Computed values

We ran hybrid DFT (HSE06) on Rh₂FeHf₃ (P4/mmm) (remark: doubtful: the cell isn't fully relaxed) and found that its density of states within about 0.2 eV of the Fermi level is 0.424 states/eV per atom, its spin polarisation near the Fermi level is 21.22 % and its largest spin moment on one atom is 2.280 μB. We ran DFT (PBEsol) on Au₂ZrSr (P4/mmm) (cell parameters taken from SrZrPt₂) and found that its density of states within about 0.2 eV of the Fermi level is 0.898 states/eV per atom, its mean Fermi velocity is 3.605 10⁵ m/s, its Drude plasma energy (mean over directions) is 4.535 eV, its Drude plasma energy (in the basal plane) is 5.232 eV, its Drude plasma energy (along c) is 2.635 eV and its resistivity times mean free path, ρλ (mean over directions) is 11.14 10⁻¹⁶ Ω m². When Al₂GaZr (I4/mmm) (pressure: 15 GPa) is calculated with WC, the density of states within about 0.2 eV of the Fermi level is 0.297 states/eV per atom and the mean Fermi velocity is 6.713 10⁵ m/s. We ran HSE12s on In₂AlBaGe (Imm2) and found that its density of states within about 0.2 eV of the Fermi level is 0.286 states/eV per atom.